* In5Ga3Te2Se6 (P1), Cd substituting for In (site 1 of 5), 1 in 10: PET-OMAD-S+D3(BJ) (machine-learned potential) substitution energy E_sub 0.42 eV